Formula  System  Method  Remark  Result
amorphous SiOₓ (x = 1.75) containing one interstitial Rh atom  mean over cells' lowest sites  HSE06 on r2SCAN geometries  not checked against measurements; the glass is a bond-switching model  (0/+1) donor level above the valence band 2.75 eV; (−1/0) acceptor level above the valence band 3.27 eV
oxygen interstitial in low-density a-InGaZnO<sub>4</sub> with a density of 5.53 g cm⁻³  at a site where it rests at charge 0 as a peroxide ion, with O bonded to Zn at 1.89 Å, In at 2.10 Å, and O bonded to Ga at 1.88 Å, Zn at 2.13 Å  DFT (r2SCAN)  a learned potential made the glass; not checked against measurements, and a related check on crystals missed; one site in one model  (−2/0) transition level above the valence band 0.29 eV